We ran r²SCAN+U on La5Mg2Mn3O15 (P-1) and found that its electron effective mass m* is 4.70 mₑ.
We ran DFT-r2SCAN on Hf2N2Se (P-3m1, no. 164) and found that its B/G is 1.91, its longitudinal wave velocity is 5.27 km/s, its shear sound velocity is 2.93 km/s, its mean sound velocity vm is 3.26 km/s, its Debye temperature (ΘD) is 394 K and its minimum lattice contribution to the thermal conductivity is 1.0 W/(m·K).
When Cs2KGa3F12 (R-3m, no. 166) is calculated with DFT-r2SCAN, the conduction-band effective mass parallel to the ab plane is 0.52 mₑ and the me*[001] is 0.63 mₑ.
We ran r²SCAN + SOC on NiGeS (Pca2_1, no. 29) and found that its valence-band spin-splitting energy is 10 meV and its conduction-band spin splitting is 14 meV.
We ran DFT-r2SCAN on KRhNp2S4 (Cmcm, no. 63) and found that its Fermi-level density of states is 0.29 per eV per atom.
We ran DFT-r2SCAN on Sc2Pd8P (Immm) and found that its real permittivity ε′ at 633 nm is 8.0 and its imaginary permittivity ε″ at 633 nm is 19.
We ran DFT-r2SCAN on NbCrSi4 (C2/m) and found that its R at λ = 450 nm is 48 %, its R at λ = 550 nm is 50 %, its R at λ = 633 nm is 47 % and its R at λ = 650 nm is 46 %.
When YMg3Au2 (Pmc2_1, no. 26) is calculated with DFT-r2SCAN, the ε2^inter(3 eV) is 7.3 and the ε2^inter(5 eV) is 3.8.
When Tl5Cd2Cl12 (C2/m) is calculated with r²SCAN+rVV10, the Tl 6s contribution to N(EF) in states per eV per Tl atom is 0.54, the Tl 6p contribution to N(EF) in states per eV per Tl atom is 0.018, the Cd 4d contribution to N(EF) in states per eV per Cd atom is 0.014 and the Cl 3p contribution to N(EF) in states per eV per Cl atom is 0.32.
We ran DFT-r2SCAN on Y6BSe3S2 (C2/m, no. 12) and found that its ⟨q_Bader⟩(Y) is 1.74 e, its ⟨q_Bader⟩(B) is -2.56 e, its ⟨q_Bader⟩(Se) is -1.52 e and its ⟨q_Bader⟩(S) is -1.66 e.
When MgIr4Al3 (P4/mmm) is calculated with DFT-r2SCAN, the NN Ir–Al separation is 2.58 Å and the NN Mg–Ir separation is 2.63 Å.
When K3CePm2Se6 (C2/m, no. 12) is calculated with r²SCAN+rVV10, the 4p orbital population per Se atom (occupied states) is 4.9 and the Se 4p-band center vs. VBM (occupied states) is -2.73 eV.
We ran DFT-r2SCAN on the 99Ru Mössbauer parameters of MnRu4Al3 (P4/mmm, no. 123) and found that its isomeric shift of ruthenium referred to Ru metal is -0.31 mm/s.
We ran DFT-r2SCAN on CsOsTaO6 (Imma, no. 74) and found that its calculated E_gap is 0.00 eV.
When C14H10N6S4Zn (P2_12_12, no. 18) is calculated with r²SCAN+rVV10, the average Bader volume of Zn is 11.1 Å3, the average Bader volume of C is 10.4 Å3, the average Bader volume of N is 18.1 Å3, the average Bader volume of H is 5.1 Å3 and the average Bader volume of S is 30.7 Å3.
We ran DFT-r2SCAN on YIrGe2 (Immm, no. 71) and found that its real permittivity ε′ at 633 nm is 8.2 and its imaginary permittivity ε″ at 633 nm is 14.
We ran DFT-r2SCAN on Pd3CuAg2 (P-3m1, no. 164) and found that its elastic stiffness constant C11 is 234 GPa, its elastic stiffness constant C12 is 108 GPa, its elastic stiffness constant C13 is 105 GPa, its elastic stiffness constant C33 is 251 GPa, its elastic stiffness constant C44 is 44.1 GPa and its elastic stiffness constant C14 is 22.1 GPa.
We ran DFT-r2SCAN on Ra2CuScO4 (P4/mmm, no. 123) and found that its valence-band hole effective mass within the ab plane is 3.6 mₑ and its mh* along c is 4.8 mₑ.
When BaSrRh2Ge2 (P4mm, no. 99) is calculated with r²SCAN+rVV10, the E_form is -0.75 eV/atom.
We ran DFT-r2SCAN on Ba2SrWO6 (R-3, no. 148) and found that its valence-band hole effective mass within the ab plane is 4.6 mₑ and its mh* along c is 5.2 mₑ.
When V4W5Cr (P4/mmm, no. 123) is calculated with DFT-r2SCAN, the real permittivity ε′ at 633 nm is 1.3 and the imaginary permittivity ε″ at 633 nm is 26.
We ran DFT-r2SCAN on HfZrPt (P4/mmm, no. 123) and found that its unscreened Drude plasma frequency ħω_p is 4.98 eV, its smallest principal Drude plasma energy ħω_p is 4.49 eV, its lowest plasmon energy is 12.84 eV, its localised surface plasmon Q factor (−ε1/ε2) for 633 nm light is 0.01, its opaque-surface solar absorptance α_sol is 39 % and its visible light transmittance of a 10 nm film is 19 %.
We ran DFT-r2SCAN on Ni6Ga2N (P4/mmm, no. 123) and found that its bare plasma frequency ωpl is 2.87 eV, its root mean square (RMS) electron velocity on the Fermi surface is 2.15 ×10⁵ m/s, its ρλ is 14.7 ×10⁻¹⁶ Ω m², its lowest Drude plasma frequency is 2.39 eV, its highest plasma frequency ωp in any direction is 3.08 eV and its resistivity scaling figure of merit ρλ for the best axis is 12.7 ×10⁻¹⁶ Ω m².
We ran DFT-r2SCAN on Li3SbS4 (Pmn2_1, no. 31) and found that its mh* along c is 2.0 mₑ, its a-axis hole mass mh,a is 2.0 mₑ and its mh* (∥ b) is 4.4 mₑ.